Simulation summary

r2SCAN predicts that an O atom (bonded to 3 In; to 2 In and 1 Zn without the defect; 2.02 Å from the defect) at interstitial H (charge +1; as a hydroxyl; nearest metals In at 2.6 Å, Zn at 2.6 Å, In at 2.7 Å, In at 2.7 Å and In at 3.0 Å) in amorphous In-Zn oxide (In:Zn = 2:1) (remark: not checked against measurements; a learned potential made the glass; includes a lasting rearrangement of the glass; without the cell's charged background, about 0.2 eV higher per unit of positive charge; with the core hole its sign may differ) has an initial-state contribution to the O 1s binding energy shift from the average over O atoms in the defect-free film of -0.35 eV and an initial-state oxygen 1s core-electron binding energy minus that of the same atom without the defect of -0.16 eV.
r2SCAN predicts that an O atom (bonded to 1 In, 2 Ga and 1 Zn; 3.97 Å from the defect) at interstitial H (charge -1; as a hydroxyl; nearest metals Zn at 2.4 Å, Ga at 2.4 Å, In at 2.7 Å, Zn at 2.8 Å and Zn at 2.8 Å) in non-crystalline In–Ga–Zn oxide with [In]:[Ga]:[Zn] = 1:3:2 (remark: not checked against measurements; a learned potential made the glass; metals trap two of the electrons, and in HSE06 such forms are almost never as stable as charge +1; without the cell's charged background, about 0.2 eV higher per unit of positive charge; with the core hole its sign may differ) has an initial-state contribution to the O 1s binding energy shift from the average over O atoms in the defect-free film of 0.28 eV and an initial-state oxygen 1s core-electron binding energy minus that of the same atom without the defect of 0.14 eV.
r2SCAN predicts that an O atom (bonded to 4 Zn; 2.62 Å from the defect) at interstitial H (charge -1; as H on metal; nearest metals Zn at 1.7 Å, Zn at 1.8 Å, Zn at 2.3 Å, Zn at 2.4 Å and Zn at 2.7 Å) in amorphous Ga-Zn-O with Ga:Zn = 1:1 (remark: not checked against measurements; a learned potential made the glass; usually not the lowest form at this charge; includes a lasting rearrangement of the glass; without the cell's charged background, about 0.2 eV higher per unit of positive charge; with the core hole its sign may differ) has an initial-state contribution to the O 1s binding energy shift from the average over O atoms in the defect-free film of -0.47 eV and an initial-state oxygen 1s core-electron binding energy minus that of the same atom without the defect of -0.15 eV.
r2SCAN predicts that an O atom (bonded to 2 Ga and 2 Zn; 3.98 Å from the defect) at interstitial H (charge -1; as a hydroxyl; nearest metals Zn at 2.3 Å, Zn at 2.4 Å, Zn at 2.6 Å, Ga at 2.8 Å and Ga at 3.5 Å) in non-crystalline In–Ga–Zn oxide with [In]:[Ga]:[Zn] = 1:2:1 (remark: not checked against measurements; a learned potential made the glass; metals trap two of the electrons, and in HSE06 such forms are almost never as stable as charge +1; includes a lasting rearrangement of the glass; without the cell's charged background, about 0.2 eV higher per unit of positive charge; with the core hole its sign may differ) has an initial-state contribution to the O 1s binding energy shift from the average over O atoms in the defect-free film of 0.39 eV and an initial-state oxygen 1s core-electron binding energy minus that of the same atom without the defect of -0.13 eV.
r2SCAN gives an O atom (bonded to 4 Zn; 2.77 Å from the defect) at an O vacancy holding one H (charge -1; as H on metal; the missing O was bonded to 1 In and 2 Zn; nearest metals Zn at 1.2 Å, In at 1.8 Å, Zn at 2.0 Å, Zn at 3.2 Å and Zn at 3.3 Å) in non-crystalline In–Ga–Zn oxide with [In]:[Ga]:[Zn] = 2:1:3 (remark: not checked against measurements; a learned potential made the glass; it may ionize in a larger cell; metals trap two of the electrons, and in HSE06 such forms are almost never as stable as charge +1; without the cell's charged background, about 0.2 eV higher per unit of positive charge; with the core hole its sign may differ) an initial-state contribution to the O 1s binding energy shift from the average over O atoms in the defect-free film of 0.14 eV and an initial-state oxygen 1s core-electron binding energy minus that of the same atom without the defect of 0.20 eV.
r2SCAN predicts that an O atom (bonded to 1 In and 2 Ga; 3.44 Å from the defect) at an O vacancy with two H 2.1 and 4.1 Å away (charge +2; as one H on metal and a hydroxyl; the missing O was bonded to 1 In and 2 Ga; the metals nearest to the vacant site are Ga at 2.4 Å, In at 2.5 Å, Ga at 2.6 Å, In at 3.2 Å and In at 3.3 Å) in non-crystalline In–Ga–Zn oxide with [In]:[Ga]:[Zn] = 3:2:1 (remark: not checked against measurements; a learned potential made the glass; without the cell's charged background, about 0.2 eV higher per unit of positive charge; with the core hole its sign may differ) has an initial-state contribution to the O 1s binding energy shift from the average over O atoms in the defect-free film of 0.04 eV and an initial-state oxygen 1s core-electron binding energy minus that of the same atom without the defect of 0.06 eV.
r2SCAN predicts that an O atom (bonded to 3 Ga; 3.70 Å from the defect) at interstitial H (charge +1; as a hydroxyl; nearest metals Ga at 2.4 Å, Ga at 2.6 Å, Ga at 2.7 Å, In at 2.8 Å and In at 2.9 Å) in amorphous In-Ga-O with In:Ga = 1:5 (remark: not checked against measurements; a learned potential made the glass; without the cell's charged background, about 0.2 eV higher per unit of positive charge; with the core hole its sign may differ) has an initial-state contribution to the O 1s binding energy shift from the average over O atoms in the defect-free film of 0.01 eV and an initial-state oxygen 1s core-electron binding energy minus that of the same atom without the defect of 0.14 eV.
r2SCAN predicts that an O atom (bonded to 3 In and 1 Zn; 3.50 Å from the defect) at an O vacancy with one H 2.4 Å away (charge -1; as H on metal; the missing O was bonded to 1 In and 3 Zn; the metals nearest to the vacant site are In at 1.7 Å, Zn at 1.8 Å, Zn at 2.0 Å, Zn at 2.3 Å and In at 3.3 Å) in amorphous In-Zn-O with In:Zn = 1:3 (remark: not checked against measurements; a learned potential made the glass; it may ionize in a larger cell; metals trap two of the electrons, and in HSE06 such forms are almost never as stable as charge +1; without the cell's charged background, about 0.2 eV higher per unit of positive charge; with the core hole its sign may differ) has an initial-state contribution to the O 1s binding energy shift from the average over O atoms in the defect-free film of -0.05 eV and an initial-state oxygen 1s core-electron binding energy minus that of the same atom without the defect of 0.02 eV.
r2SCAN predicts that an O atom (bonded to 4 Zn; 2.49 Å from the defect) at an O vacancy holding two H (charge 0; as two H on metals; the missing O was bonded to 4 Zn; nearest metals Zn at 1.9 Å, Zn at 1.9 Å, Zn at 2.3 Å, Zn at 2.4 Å and Zn at 3.1 Å) in amorphous In-Zn-O with In:Zn = 1:5 (remark: not checked against measurements; a learned potential made the glass; with the core hole its sign may differ) has an initial-state contribution to the O 1s binding energy shift from the average over O atoms in the defect-free film of -0.14 eV and an initial-state oxygen 1s core-electron binding energy minus that of the same atom without the defect of -0.13 eV.
r2SCAN gives an O atom (bonded to 2 In and 1 Ga; 3.62 Å from the defect) at interstitial H (charge -1; as H on metal; nearest metals In at 1.7 Å, In at 2.0 Å, In at 3.0 Å, In at 3.3 Å and In at 3.4 Å) in amorphous In-Ga-O with In:Ga = 3:1 (remark: not checked against measurements; a learned potential made the glass; usually not the lowest form at this charge; without the cell's charged background, about 0.2 eV higher per unit of positive charge; with the core hole its sign may differ) an initial-state contribution to the O 1s binding energy shift from the average over O atoms in the defect-free film of 0.11 eV and an initial-state oxygen 1s core-electron binding energy minus that of the same atom without the defect of 0.01 eV.
r2SCAN gives an O atom (bonded to 2 In and 1 Ga; 2.94 Å from the defect) at an O vacancy holding one H (charge -1; as H on metal; the missing O was bonded to 2 In and 2 Ga; nearest metals In at 1.9 Å, Ga at 2.1 Å, In at 2.2 Å, Ga at 2.3 Å and Ga at 3.4 Å) in amorphous In-Ga-O with In:Ga = 2:1 (remark: not checked against measurements; a learned potential made the glass; it may ionize in a larger cell; metals trap two of the electrons, and in HSE06 such forms are almost never as stable as charge +1; includes a lasting rearrangement of the glass; without the cell's charged background, about 0.2 eV higher per unit of positive charge; with the core hole its sign may differ) an initial-state contribution to the O 1s binding energy shift from the average over O atoms in the defect-free film of -0.81 eV and an initial-state oxygen 1s core-electron binding energy minus that of the same atom without the defect of -0.14 eV.
r2SCAN predicts that an O atom (bonded to 1 Ga and 3 Zn; 2.90 Å from the defect) at an O vacancy holding one H (charge +1; as H on metal; the missing O was bonded to 1 Ga and 2 Zn; nearest metals Ga at 1.7 Å, Zn at 1.9 Å, Zn at 2.1 Å, Ga at 3.2 Å and Zn at 3.2 Å) in amorphous Ga-Zn-O with Ga:Zn = 1:5 (remark: not checked against measurements; a learned potential made the glass; without the cell's charged background, about 0.2 eV higher per unit of positive charge; with the core hole its sign may differ) has an initial-state contribution to the O 1s binding energy shift from the average over O atoms in the defect-free film of 0.43 eV and an initial-state oxygen 1s core-electron binding energy minus that of the same atom without the defect of 0.09 eV.
r2SCAN predicts that an O atom (bonded to 1 In and 3 Zn; 3.57 Å from the defect) at interstitial H (charge -1; as H on metal; nearest metals Zn at 1.6 Å, Ga at 2.9 Å, In at 3.0 Å, Zn at 3.0 Å and In at 3.5 Å) in non-crystalline In–Ga–Zn oxide with [In]:[Ga]:[Zn] = 2:1:2 (remark: not checked against measurements; a learned potential made the glass; usually not the lowest form at this charge; without the cell's charged background, about 0.2 eV higher per unit of positive charge; with the core hole its sign may differ) has an initial-state contribution to the O 1s binding energy shift from the average over O atoms in the defect-free film of -0.02 eV and an initial-state oxygen 1s core-electron binding energy minus that of the same atom without the defect of 0.13 eV.
r2SCAN predicts that an O atom (bonded to 2 In and 2 Ga; 3.71 Å from the defect) at an O vacancy holding one H (charge -1; as H on metal; the missing O was bonded to 3 In and 1 Ga; nearest metals In at 1.6 Å, Ga at 1.7 Å, In at 2.4 Å, In at 2.4 Å and Ga at 3.6 Å) in amorphous In-Ga-O with In:Ga = 1:1 (remark: not checked against measurements; a learned potential made the glass; metals trap two of the electrons, and in HSE06 such forms are almost never as stable as charge +1; without the cell's charged background, about 0.2 eV higher per unit of positive charge; with the core hole its sign may differ) has an initial-state contribution to the O 1s binding energy shift from the average over O atoms in the defect-free film of 0.48 eV and an initial-state oxygen 1s core-electron binding energy minus that of the same atom without the defect of -0.09 eV.
r2SCAN gives an O atom (bonded to 2 In and 2 Ga; 3.62 Å from the defect) at interstitial H (charge -1; as a hydroxyl; nearest metals Ga at 2.4 Å, Ga at 2.4 Å, Ga at 2.5 Å, Ga at 2.7 Å and In at 2.9 Å) in amorphous In-Ga oxide (In:Ga = 1:2) (remark: not checked against measurements; a learned potential made the glass; metals trap two of the electrons, and in HSE06 such forms are almost never as stable as charge +1; includes a lasting rearrangement of the glass; without the cell's charged background, about 0.2 eV higher per unit of positive charge; with the core hole its sign may differ) an initial-state contribution to the O 1s binding energy shift from the average over O atoms in the defect-free film of 0.23 eV and an initial-state oxygen 1s core-electron binding energy minus that of the same atom without the defect of 0.10 eV.
r2SCAN predicts that an O atom (neighbours In at 2.13 Å (which has 6 O), In at 2.27 Å (6 O), In at 2.28 Å (6 O), In at 2.35 Å (6 O)) in non-crystalline In–Ga–Zn oxide with [In]:[Ga]:[Zn] = 4:1:1 (sample 5, generated by quenching, no defect introduced) (remark: not checked against measurements; a learned potential made the glass) has an initial-state contribution to the O 1s binding energy shift from the average over O atoms in the defect-free film of 0.21 eV.